Calculations on rutile-type silica (at 2 GPa) with GGA-PBEsol yield an average electron effective mass of 0.44 m_0. When SiO2 (amorphous) is measured, the electron mass is 0.5 m_e (film, tunnelling effective mass, thermally grown thin oxide, Fowler-Nordheim tunnelling). With r²SCAN, we obtain for GaBNP (P3m1) (+1.5% (0001) biaxial strain) an average electron effective mass of 0.23 m_0.